r2SCAN+rVV10 predicts that Be(0001) in contact with AlN(10$\bar{1}$0) (remark: this method failed its lab check) has a W$_{sep}$ of 1.94 J/m2, a min(W$_{sep}$, 2γ_metal) of 1.94 J/m2 and a contact angle θ of 92 degrees.
r2SCAN with HSE06 band edges gives Rh$_2$Sb on Si(111) (remark: this method failed its lab check) an electron injection barrier of 0.51 eV and a hole injection barrier of 0.61 eV.
r2SCAN with HSE06 band edges predicts that PtSn on Ge(110) (remark: this method failed its lab check) has an electron injection barrier of 0.69 eV and a hole injection barrier of -0.03 eV.
r2SCAN+rVV10 with HSE06 band edges predicts that P21/m Zn3Mo2O9(001) on P4/mmm K2PtCl4(100) has a barrier height for holes going from Zn$_3$Mo$_2$O$_9$ to K$_2$PtCl$_4$ of -0.93 eV and a barrier height for electrons going from K$_2$PtCl$_4$ to Zn$_3$Mo$_2$O$_9$ of 0.40 eV.
r2SCAN with HSE06 band edges predicts that ZrB$_{12}$ on 3C-SiC(001) (remark: this method failed its lab check) has an electron injection barrier of 0.53 eV and a hole injection barrier of 1.69 eV.
r2SCAN+rVV10 predicts that P4/mmm K2PdCl4(111) on Pmc21 ScAlN2(010) [wurtzite (10-10)] has a W$_{sep}$ of 1.32 J/m2, a minimum interfacial distance of 2.03 Å and a dipole-induced potential shift at the interface of 0.87 eV.
r2SCAN with HSE06 band edges gives HfSi on Si(111), with segregated Er (remark: this method failed its lab check; 4f levels left out) an electron injection barrier of 0.32 eV and a hole injection barrier of 0.80 eV.
r2SCAN with hybrid band edges predicts that amorphous Ge0.9Sc0.1O1.42N0.35 on 4H-SiC (remark: a learned potential made the glass; this method failed a lab check: barrier for electrons) has a ΔE$_c$ (Ge$_{0.9}$Sc$_{0.1}$O$_{1.42}$N$_{0.35}$ relative to 4H-SiC) of -0.193 eV.